Q: What does vdW-DF2 give for Y<sub>2</sub>TaNbN<sub>4</sub>O<sub>2</sub> [C2]?
A: The effective mass of electrons is 0.60 m_0.

Task: estimate the r2SCAN result for the (100) surface plane of Pd<sub>4</sub>BiAs<sub>3</sub> [Imm2] (9.7 Å thick).
Answer: average nearest-neighbour interatomic distance 2.507 Å, film thickness (nucleus to nucleus) 7.947 Å and shortest interatomic distance 2.396 Å

Q: What does LDA give for the Mn<sub>Ta</sub> defect in TaIrSi [Pnma] (1 in every 8 substituted) (remark: doubtful: it includes the strain energy of another functional's geometry)?
A: The ΔE<sub>sub</sub> is 1.86 eV.

Q: What does HSE06 give for Sr<sub>4</sub>Sn<sub>2</sub>Sb<sub>3</sub>P [Cm]?
A: The ΔH<sub>f</sub> is -0.80 eV atom⁻¹.

Task: estimate the MACE-MPA-0 (machine-learned potential) result for Ba2Bi2S5 [C2/m].
Answer: volume per atom 30.8 Å3/atom

Task: estimate the r2SCAN result for the Sn<sub>Bi</sub> defect (site 1 of 3) in Bi<sub>4</sub>Se<sub>3</sub>O<sub>4</sub> [Amm2] (8.33% Sn substitution) (remark: doubtful).
Answer: total spin moment per cell 0.000 μB and maximum local spin moment 0.000 μB

Q: What does TM give for the neutral Si<sub>i</sub> defect in Mg<sub>15</sub>Si [P-6m2] (48-site supercell, μ_Si at the Si-rich limit) (remark: doubtful: it includes the strain energy of another functional's geometry)?
A: The formation energy E<sub>f</sub> is 0.41 eV.

Q: What does HSE06 give for a neutral Ni-on-Ge antisite (9-fold site) in Hf2TiNi4Ge4 [Immm] (33-atom cell, from the pure elements) (remark: doubtful: it includes the strain energy of another functional's geometry)?
A: The formation energy E<sub>f</sub> is 2.43 eV.